DFT results

[GLLB-SC] tetragonal ordered MgSn0.5Ge0.5P2 in I-4: hole eff. mass (directional harmonic avg.) = 0.397 mₑ
[rev-vdW-DF2] orthorhombic Ta3MoSe8 in Imm2, -0.5% axial strain in the [100] direction: theoretical electronic band gap = 0.00 eV
[rev-vdW-DF2] W2VSe6 in C2/m: V/N = 21.0 Å³/atom
[optB88-vdW] monoclinic C8H32B6CrO2 in P2_1/c, P = 1.5 GPa (remark: not the ground state; doubtful: the cells may be in different spin or electronic states, so their differences needn't come from the stated change): CBM effective mass = 6.67 mₑ
[DFT (r2SCAN)] rhombohedral Ag3Mn3VTe8 in R-3m: C13 = 41.14 GPa, C33 = 65.64 GPa, C44 = 19.28 GPa, maximum spin magnetic moment on a single atom = 4.195 Bohr magnetons, VRH Poisson's ratio = 0.345, longitudinal sound velocity vl (polycrystalline) = 3.270 km s⁻¹
[rVV10] full-Heusler TiRu2Al: formation enthalpy = -0.74 eV/atom
[DFT (r2SCAN)] tetragonal Sc2Hf2CoIrCu2 in P-4m2, under biaxial strain of +4.5% in the (100) plane: theoretical electronic band gap = 0.00 eV
[PBEsol+DMFT] cubic Fe6PtNi in Fm-3m, under biaxial strain of +0.75% in the (110) plane: max. long-lived d moment (PM state) = 1.808 Bohr magnetons, largest equal-time local magnetic moment of any d shell = 2.399 Bohr magnetons, effective mass enhancement = 4.126
[DFT (r2SCAN)] trigonal Ti3Re8Al in P3m1, under biaxial strain of +3% in the (0001) plane: V/N = 16.5 Å³/atom
[PET-OMat-S (machine-learned potential)] tetragonal Pd2Si3 in P-4c2: formation enthalpy = -0.19 eV/atom
[HISS] orthorhombic V6WFe in Amm2: theoretical electronic band gap = 0.00 eV
[hybrid DFT (HSE06)] A15 Nb3Pt, (110) biaxial strain, ε∥ = -3%, ε⊥ = 0: mean density of states in a window of roughly ±0.2 eV centred on EF = 0.899 states/eV per atom, strain-induced change in total energy = 52.38 meV/atom, average of the two in-plane principal stresses (tension taken as positive) = -17.55 GPa